DFT results

Compound	Space group	Case	Method	Strain-induced change in total energy [meV/atom]	Average of the two in-plane principal stresses (tension taken as positive) [GPa]
InGa3O6	R3	+2% biaxial strain in the (0001) plane	PET-OMAD-S+D3(BJ) (machine-learned potential)	10.26	7.872